r2SCAN on HSE06 geometries run on 4H-SiC in P63mc, N on C's site next to interstitial N, 4H polytype, charge +1, spin 1/2, on the quasi-cubic site of C, about Cs symmetry, nucleus: C with 1 N at 1.38 Å and 2 Si at 1.80 Å, with the most spin finished: spin density integrated over the atom's Voronoi cell = 0.661 electrons
HSE06 hybrid DFT run on diamond cubic silicon, Zn_Si defect, charge 0, spin 1, about C3v symmetry, nucleus: Si with 3 Si at 2.33 to 2.35 Å and 1 Zn at 2.45 Å, 2.45 Å from the atom with the most spin, mean of 3 alike (remark: the ground state is unsure; sensitive to the k-mesh) finished: spin density integrated over the atom's Voronoi cell = 0.240 electrons, s contribution to the site's PAW-sphere spin magnetisation = 0.011 electrons, p-orbital spin population in the atom's PAW sphere = 0.098 electrons, Nd↑ − Nd↓ in the atom's PAW sphere = 0.003 electrons
DD-PBE0 on HSE06 geometries run on monoclinic hafnium oxide, Mn_Hf defect, charge +2, spin 5/2, about C1 symmetry, nucleus: Hf with 7 O at 2.02 to 2.29 Å, 3.89 Å from the atom with the most spin finished: spin density integrated over the atom's Voronoi cell = -0.019 electrons
r2SCAN on HSE06 geometries run on low quartz (silica), (C_O–C_Si) defect complex, charge +1, spin 1/2, about C1 symmetry, nucleus: C with 2 O at 1.28 Å and 1 C at 1.45 Å, part of the defect, 1.45 Å from the atom with the most spin finished: spin density integrated over the atom's Voronoi cell = 0.104 electrons
HSE06 hybrid DFT run on beta-Si3N4 in P63/m, C on N's site next to C on Si's site, charge 0, spin 1/2, on the N site with 3 Si at a mean 1.73 Å, about Cs symmetry, nucleus: Si with 3 N at 1.72 to 1.75 Å and 1 C at 1.86 Å, 1.86 Å from the atom with the most spin finished: spin density integrated over the atom's Voronoi cell = 0.018 electrons, s contribution to the site's PAW-sphere spin magnetisation = -0.004 electrons, p-orbital spin population in the atom's PAW sphere = -0.005 electrons, Nd↑ − Nd↓ in the atom's PAW sphere = 0.010 electrons
DD-PBE0 on HSE06 geometries run on germanium-I, (Vac_Ge–Vac_Ge) defect complex, at the measured lattice, charge -3, spin 1/2, about C1 symmetry, nucleus: Ge with 3 Ge at 2.50 to 2.52 Å, 5.36 Å from the atom with the most spin (remark: probably depends on the cell's size; sensitive to the k-mesh) finished: spin density integrated over the atom's Voronoi cell = 0.037 electrons
r2SCAN on HSE06 geometries run on Si2N2O in Cmc21, N on O's site next to a vacancy of O, charge +2, spin 1/2, about Cs symmetry, nucleus: Si with 1 O at 1.61 Å and 3 N at 1.70 to 1.75 Å, 4.18 Å from the atom with the most spin, mean of 2 alike finished: spin density integrated over the atom's Voronoi cell = 0.003 electrons
DD-PBE0 on HSE06 geometries run on tetragonal rutile tin dioxide, (F_O–Vac_Sn) defect complex, charge -2, spin 1/2, about C1 symmetry, nucleus: Sn with 6 O at 2.06 to 2.08 Å, 3.57 Å from the atom with the most spin finished: spin density integrated over the atom's Voronoi cell = -0.001 electrons
HSE06 hybrid DFT run on hexagonal lanthanum oxide, (Vac_La–Vac_O) defect complex, charge -2, spin 1/2, on the O site with 4 La at a mean 2.39 Å, about Cs symmetry, nucleus: La with 6 O at 2.35 to 2.66 Å, 4.02 Å from the atom with the most spin, mean of 2 alike finished: spin density integrated over the atom's Voronoi cell = 0.216 electrons, s contribution to the site's PAW-sphere spin magnetisation = 0.005 electrons, p-orbital spin population in the atom's PAW sphere = 0.012 electrons, Nd↑ − Nd↓ in the atom's PAW sphere = 0.042 electrons, f component of the site's PAW-sphere spin magnetisation = 0.008 electrons
HSE06 hybrid DFT run on 3C-gallium phosphide, (Vac_Ga–Vac_P) defect complex, charge +2, spin 1, about Cs symmetry, nucleus: Ga with 4 P at 2.35 to 2.37 Å, 4.43 Å from the atom with the most spin, mean of 2 alike finished: spin density integrated over the atom's Voronoi cell = 0.004 electrons, s contribution to the site's PAW-sphere spin magnetisation = -0.003 electrons, p-orbital spin population in the atom's PAW sphere = -0.002 electrons, Nd↑ − Nd↓ in the atom's PAW sphere = 0.007 electrons